With GLLB-SC, we obtain for Zr2Br5Cl3 (space group P1) (-1.2% biaxial strain in the (010) plane) an electron effective mass of 3.40 m₀.